DFT results

We ran r2SCAN on SnSc$_{2}$Mg (P4/mmm, no. 123) and found that its stiffness matrix element C13 is 55.08 GPa, its stiffness matrix element C33 is 99.76 GPa, its stiffness matrix element C44 is 61.11 GPa, its ν$_{VRH}$ is 0.245, its aggregate compressional wave velocity V$_{P}$ is 5.303 km s⁻¹ and its transverse sound velocity v$_{t}$ of the polycrystalline aggregate is 3.081 km s⁻¹.

When CuNb$_{2}$Ge (P4/mmm, no. 123) is calculated with HSEsol, the stiffness matrix element C13 is 158.7 GPa, the stiffness matrix element C33 is 248.7 GPa, the stiffness matrix element C44 is 123.8 GPa and the ν$_{VRH}$ is 0.343.

When Mg2HgZnTe4 (P-4m2) is calculated with PBEsol, the stiffness matrix element C13 is 34.50 GPa, the stiffness matrix element C33 is 52.78 GPa, the stiffness matrix element C44 is 18.38 GPa, the ν$_{VRH}$ is 0.345, the aggregate compressional wave velocity V$_{P}$ is 3.339 km s⁻¹ and the transverse sound velocity v$_{t}$ of the polycrystalline aggregate is 1.625 km s⁻¹.

We ran PBEsol on LuFrSe$_{2}$ (R$\bar{3}$m, no. 166) and found that its stiffness matrix element C13 is 23.81 GPa, its stiffness matrix element C33 is 85.60 GPa, its stiffness matrix element C44 is 25.66 GPa, its ν$_{VRH}$ is 0.245, its aggregate compressional wave velocity V$_{P}$ is 3.116 km s⁻¹ and its transverse sound velocity v$_{t}$ of the polycrystalline aggregate is 1.812 km s⁻¹.

When Zn5OSe4 (I-4m2) is calculated with PBEsol, the stiffness matrix element C13 is 61.09 GPa, the stiffness matrix element C33 is 90.05 GPa, the stiffness matrix element C44 is 36.57 GPa, the ν$_{VRH}$ is 0.328, the aggregate compressional wave velocity V$_{P}$ is 4.521 km s⁻¹ and the transverse sound velocity v$_{t}$ of the polycrystalline aggregate is 2.285 km s⁻¹.

When SnMn$_{3}$Ge$_{2}$ (P6/mmm, no. 191) is calculated with PBEsol, the stiffness matrix element C13 is 72.59 GPa, the stiffness matrix element C33 is 251.8 GPa, the stiffness matrix element C44 is 79.42 GPa, the largest atomic spin magnetic moment is 1.993 μ_B, the ν$_{VRH}$ is 0.243 and the aggregate compressional wave velocity V$_{P}$ is 5.822 km s⁻¹.

We ran HISS+SOC on InLiNa$_{2}$I$_{4}$ (I4/mmm, no. 139) and found that its stiffness matrix element C13 is 8.54 GPa, its stiffness matrix element C33 is 39.85 GPa, its stiffness matrix element C44 is 6.39 GPa, its ν$_{VRH}$ is 0.286, its aggregate compressional wave velocity V$_{P}$ is 2.639 km s⁻¹ and its transverse sound velocity v$_{t}$ of the polycrystalline aggregate is 1.444 km s⁻¹.

We ran PBEsol on BiHgCsF$_{6}$ (P3, no. 143) and found that its stiffness matrix element C13 is 43.28 GPa, its stiffness matrix element C33 is 139.6 GPa, its stiffness matrix element C44 is 0.91 GPa and its ν$_{VRH}$ is 0.433.

We ran PBEsol on InSb$_{2}$O$_{4}$Br (P4/mmm, no. 123) and found that its stiffness matrix element C13 is 38.04 GPa, its stiffness matrix element C33 is 87.76 GPa, its stiffness matrix element C44 is 26.91 GPa, its median ħω of optical transitions is 5.348 eV, its ν$_{VRH}$ is 0.281 and its aggregate compressional wave velocity V$_{P}$ is 4.556 km s⁻¹.

When GaNbF$_{6}$ (P312, no. 149) is calculated with r2SCAN (remark: doubtful: it relaxed to a cell whose proportions differ from the given one's by over 8%), the stiffness matrix element C13 is 13.10 GPa, the stiffness matrix element C33 is 31.53 GPa, the stiffness matrix element C44 is 7.90 GPa, the ν$_{VRH}$ is 0.369, the aggregate compressional wave velocity V$_{P}$ is 2.212 km s⁻¹ and the transverse sound velocity v$_{t}$ of the polycrystalline aggregate is 1.009 km s⁻¹.

We ran PBEsol on Al$_{2}$GaAs$_{2}$Sb (I$\bar{4}$m2, no. 119) and found that its stiffness matrix element C13 is 47.29 GPa, its stiffness matrix element C33 is 97.05 GPa, its stiffness matrix element C44 is 44.54 GPa, its ν$_{VRH}$ is 0.265, its Vickers hardness (empirical model) is 5.367 GPa and its aggregate compressional wave velocity V$_{P}$ is 5.029 km s⁻¹.

When RuY$_{2}$Si (P4/mmm, no. 123) is calculated with PBEsol, the stiffness matrix element C13 is 77.01 GPa, the stiffness matrix element C33 is 123.2 GPa, the stiffness matrix element C44 is 49.52 GPa, the polarization-averaged intraband plasma energy is 4.830 eV, the Drude ħω_p (ab-plane component) is 4.417 eV and the c-axis Drude plasma frequency is 5.564 eV.

When MgHg2Zn3Te6 (P3m1) is calculated with PBEsol, the stiffness matrix element C13 is 27.55 GPa, the stiffness matrix element C33 is 83.37 GPa, the stiffness matrix element C44 is 13.44 GPa, the ν$_{VRH}$ is 0.332, the aggregate compressional wave velocity V$_{P}$ is 3.259 km s⁻¹ and the transverse sound velocity v$_{t}$ of the polycrystalline aggregate is 1.635 km s⁻¹.

We ran r2SCAN on PdCu (P$\bar{6}$m2, no. 187) and found that its stiffness matrix element C13 is 121.9 GPa, its stiffness matrix element C33 is 285.6 GPa, its stiffness matrix element C44 is 43.91 GPa, its ν$_{VRH}$ is 0.355, its aggregate compressional wave velocity V$_{P}$ is 4.848 km s⁻¹ and its transverse sound velocity v$_{t}$ of the polycrystalline aggregate is 2.301 km s⁻¹.

We ran PBEsol on Fe2Pd2Al (R-3m) and found that its stiffness matrix element C13 is 98.45 GPa, its stiffness matrix element C33 is 290.9 GPa, its stiffness matrix element C44 is 54.96 GPa, its largest atomic spin magnetic moment is 2.660 μ_B, its ν$_{VRH}$ is 0.370 and its aggregate compressional wave velocity V$_{P}$ is 5.214 km s⁻¹.

We ran PBEsol on CuAg (P-6m2) and found that its stiffness matrix element C13 is 94.06 GPa, its stiffness matrix element C33 is 225.1 GPa, its stiffness matrix element C44 is 39.46 GPa, its polarization-averaged intraband plasma energy is 8.556 eV, its Drude ħω_p (ab-plane component) is 8.541 eV and its c-axis Drude plasma frequency is 8.586 eV.

When GaCuNiSr (R3m, no. 160) is calculated with PBEsol, the stiffness matrix element C13 is 21.75 GPa, the stiffness matrix element C33 is 97.66 GPa, the stiffness matrix element C44 is 14.50 GPa, the polarization-averaged intraband plasma energy is 5.463 eV, the Drude ħω_p (ab-plane component) is 6.370 eV and the c-axis Drude plasma frequency is 2.896 eV.

We ran PBEsol on BaSr2Zn (P4/mmm) and found that its stiffness matrix element C13 is 9.08 GPa, its stiffness matrix element C33 is 25.44 GPa, its stiffness matrix element C44 is 11.25 GPa, its polarization-averaged intraband plasma energy is 3.222 eV, its Drude ħω_p (ab-plane component) is 3.209 eV and its c-axis Drude plasma frequency is 3.248 eV.

When GaNbN$_{2}$ (P3m1, no. 156) is calculated with PBEsol, the stiffness matrix element C13 is 130.7 GPa, the stiffness matrix element C33 is 378.5 GPa, the stiffness matrix element C44 is 39.06 GPa, the polarization-averaged intraband plasma energy is 3.668 eV, the Drude ħω_p (ab-plane component) is 3.577 eV and the c-axis Drude plasma frequency is 3.844 eV.

We ran PBEsol on Ga$_{3}$AgP$_{2}$Se$_{2}$ (P$\bar{4}$m2, no. 115) and found that its stiffness matrix element C13 is 56.37 GPa, its stiffness matrix element C33 is 108.0 GPa, its stiffness matrix element C44 is 32.91 GPa, its ν$_{VRH}$ is 0.314, its aggregate compressional wave velocity V$_{P}$ is 4.709 km s⁻¹ and its transverse sound velocity v$_{t}$ of the polycrystalline aggregate is 2.452 km s⁻¹.

We ran PBEsol on Zn$_{3}$Se$_{2}$Te (P3m1, no. 156) and found that its stiffness matrix element C13 is 33.69 GPa, its stiffness matrix element C33 is 114.9 GPa, its stiffness matrix element C44 is 21.57 GPa, its ν$_{VRH}$ is 0.306, its aggregate compressional wave velocity V$_{P}$ is 4.116 km s⁻¹ and its transverse sound velocity v$_{t}$ of the polycrystalline aggregate is 2.178 km s⁻¹.

When LaPdSi (P-6m2) is calculated with HISS+SOC, the stiffness matrix element C13 is 72.06 GPa, the stiffness matrix element C33 is 113.3 GPa, the stiffness matrix element C44 is 24.24 GPa, the ν$_{VRH}$ is 0.376, the aggregate compressional wave velocity V$_{P}$ is 4.441 km s⁻¹ and the transverse sound velocity v$_{t}$ of the polycrystalline aggregate is 1.979 km s⁻¹.

When Zn$_{2}$Cd$_{3}$MgS$_{6}$ (P3m1, no. 156) is calculated with PBEsol, the stiffness matrix element C13 is 46.18 GPa, the stiffness matrix element C33 is 113.7 GPa, the stiffness matrix element C44 is 17.23 GPa, the ν$_{VRH}$ is 0.356, the aggregate compressional wave velocity V$_{P}$ is 4.657 km s⁻¹ and the transverse sound velocity v$_{t}$ of the polycrystalline aggregate is 2.203 km s⁻¹.

When MgZrNi2 (P4/mmm) is calculated with PBEsol, the stiffness matrix element C13 is 63.84 GPa, the stiffness matrix element C33 is 143.7 GPa, the stiffness matrix element C44 is 46.72 GPa, the polarization-averaged intraband plasma energy is 5.303 eV, the Drude ħω_p (ab-plane component) is 5.227 eV and the c-axis Drude plasma frequency is 5.451 eV.